First-principles data

| crystal | symmetry | system | functional | result |
|---|---|---|---|---|
| Sn4Cd2Te5S | No. 65 | - | r²SCAN+SOC | formation energy -0.31 eV per atom |
| RuTlTeO6 | No. 149 | - | HISS | density of states within about 0.2 eV of the Fermi level 0.034 states/eV per atom; spin polarisation near the Fermi level -52.05 %; largest spin moment on one atom 1.272 μB |
| hcp aluminium | No. 194 | Ge_{Al}, 3.12% Ge | DFT-HSE06 | density of states within about 0.4 eV of the Fermi level 0.363 states/eV per atom |
| Ag8Sb (silver antimonide) | No. 139 | (100)-oriented surface, 17.4 Å film | DFT (LDA) | work function 4.32 eV |